Bi3Hg in #139 by r2SCAN => atomic volume 29.9 A^3/atom